DFT results

Q: What does r2SCAN give for the 193Ir Mössbauer spectrum of Ni2IrSn4 (space group R-3m)?
A: The Ir isomer shift relative to Ir metal is 0.01 mm/s.

Task: estimate the r2SCAN result for Ta3Mn8Al (space group P3m1).
Answer: formation enthalpy -0.10 eV atom⁻¹

Q: What does r2SCAN give for ScTaFeCo (space group F-43m)?
A: The mean Bader basin volume V_Bader of Sc is 9.7 Å^3, the mean Bader basin volume V_Bader of Ta is 16.4 Å^3, the mean Bader basin volume V_Bader of Fe is 16.3 Å^3 and the mean Bader basin volume V_Bader of Co is 16.2 Å^3.

Task: estimate the r2SCAN result for Hf2CuAs4 (space group P-4m2) (remark: metallic, and in good metals electrons carry most of the heat).
Answer: κ_e (Wiedemann–Franz, 300 K) 50 W m-1 K-1, bulk-to-shear modulus ratio 1.96, longitudinal elastic wave velocity (v_l) 4.57 km s⁻¹, shear wave velocity 2.52 km s⁻¹, Debye velocity 2.80 km s⁻¹, Debye temperature θ_D 317 K and amorphous limit of the lattice thermal conductivity 0.77 W m-1 K-1

Task: estimate the r2SCAN+U result for CeHfV2O6 (space group P1).
Answer: cerium 5d occupation number per atom 1.2, DOS-weighted average of E − E_VBM over occupied Ce 5d states -5.41 eV, cerium 4f occupation number per atom 1.2, DOS-weighted average of E − E_VBM over occupied Ce 4f states -0.35 eV, hafnium 5d occupation number per atom 1.7 and DOS-weighted average of E − E_VBM over occupied Hf 5d states -5.82 eV

Q: What does r2SCAN give for CoPtBe2 (space group Fm-3m)?
A: The reflectance at 450 nm is 54 %, the reflectance at 550 nm is 60 %, the reflectance at 633 nm is 59 % and the reflectance at 650 nm is 58 %.

Task: estimate the r2SCAN+U result for ZnMn4O8 (space group R-3m).
Answer: m*_DOS (electrons) 12 mₑ, 300 K effective density of conduction-band states N_C 1e+21 cm⁻³, energy separation to the next conduction band of the same spin 0.01 eV, hole effective mass 1.5 mₑ, hole DOS effective mass 5.5 mₑ and effective density of states for holes at room temperature 3.2e+20 cm⁻³

Task: estimate the r2SCAN+rVV10 result for NpCl5 (space group I4/m).
Answer: ΔE_hull 36 meV/atom, cohesive energy E_c 3.74 eV atom⁻¹, calculated density 3.97 g/cm3 and DFT+SOC formation energy -1.848 eV atom⁻¹

Q: What does r2SCAN give for Zn5Al3 (space group R-3m)?
A: The shear modulus is 30.7 GPa, the elastic modulus is 82.3 GPa, the Poisson's ratio ν is 0.34, the calculated density is 5.60 g/cm3, the B is 85.2 GPa and the Ranganathan–Ostoja-Starzewski anisotropy index is 3.0.

Task: estimate the r2SCAN result for CoPt2Zn (space group I4/mmm).
Answer: bandgap calculated with spin–orbit coupling (SOC) 0.00 eV

Task: estimate the r2SCAN result for the 119Sn Mössbauer spectrum of CoSn3(PO4)4 (space group Pm).
Answer: average isomer shift relative to CaSnO3 or SnO2 1.51 mm/s

Q: What does r2SCAN give for LaCu2Sn2 (space group P21/m)?
A: The ρλ figure of merit along the worst transport axis is 25.1 ×10⁻¹⁶ Ω m².

Q: What does r2SCAN+U+rVV10 give for RbNiCrCl6 (space group P312)?
A: The effective density of states for holes at room temperature is 9.8e+20 cm⁻³, the spacing between the uppermost valence band and the next one of like spin is 0.00 eV and the depth of the opposite-spin valence-band top below the VBM is 0.02 eV.

Task: estimate the r2SCAN result for Sc2NiIn (space group P4/mmm).
Answer: formation enthalpy -0.51 eV atom⁻¹

Q: What does r2SCAN+U give for CuNiP2O7 (space group P-1)?
A: The size of the Ni NMR quadrupolar coupling C_Q is 9.96 MHz and the highest NQR transition frequency for Ni is 5.71 MHz.

Q: What does r2SCAN+rVV10 give for K3Bi3PuS8 (space group R-3m)?
A: The basal-plane hole effective mass is 3.4 mₑ and the hole eff. mass (c direction) is 14 mₑ.

Q: What does r2SCAN give for Li3Nb6O11 (space group P-3m1)?
A: The stiffness coefficient c11 is 274 GPa, the stiffness coefficient c12 is 95.0 GPa, the stiffness coefficient c13 is 63.3 GPa, the stiffness coefficient c33 is 167 GPa, the stiffness coefficient c44 is 46.3 GPa and the stiffness coefficient c14 is 0.6 GPa.

Task: estimate the r2SCAN result for Lu2Si2O7 (space group P43212).
Answer: EFG tensor eigenvalue V_zz for Lu -18.4 ×10²¹ V/m², EFG asymmetry (Lu) 0.78, size of the Lu NMR quadrupolar coupling C_Q 1556 MHz, highest NQR transition frequency for Lu 312 MHz, EFG tensor eigenvalue V_zz for Si -3.15 ×10²¹ V/m² and EFG asymmetry (Si) 0.69

Q: What does r2SCAN+rVV10 give for BaSn3S4 (space group Pm)?
A: The m*_DOS (electrons) is 0.76 mₑ, the 300 K effective density of conduction-band states N_C is 1.7e+19 cm⁻³, the splitting between the lowest and second-lowest conduction bands is 0.25 eV, the hole effective mass is 0.44 mₑ, the hole DOS effective mass is 0.71 mₑ and the effective density of states for holes at room temperature is 1.5e+19 cm⁻³.

Q: What does r2SCAN give for Gd2Rh2Pb (space group Cmmm)?
A: The total magnetic moment per atom is 0.00 μB/atom.

Q: What does r2SCAN give for Cs4KMg3F12 (space group Im-3m)?
A: The closest Mg–F contact distance is 1.88 Å, the closest K–F contact distance is 2.49 Å and the closest Cs–F contact distance is 3.09 Å.

Q: What does r2SCAN give for Cs2RbBiF6 (space group Fm-3m)?
A: The stiffness coefficient c11 is 66.9 GPa, the stiffness coefficient c12 is 9.6 GPa and the stiffness coefficient c44 is 0.9 GPa.

Task: estimate the r2SCAN result for CaZrAs (space group I4/mmm).
Answer: intraband plasma frequency 3.46 eV, root mean square (RMS) electron velocity on the Fermi surface 3.94 ×10⁵ m/s, resistivity–mean free path product (ρλ) 18.2 ×10⁻¹⁶ Ω m², minimum plasma frequency 1.65 eV, maximum plasma energy ħω_p 4.07 eV and ρ × λ (best axis) 13.4 ×10⁻¹⁶ Ω m²

Q: What does r2SCAN give for MgAg2Zn2 (space group P4/mbm)?
A: The small-sphere absorption in water over the 400–700 nm range is 7.9 μm²/μm³ and the small-sphere absorption in water over the 700–1350 nm range is 3.2 μm²/μm³.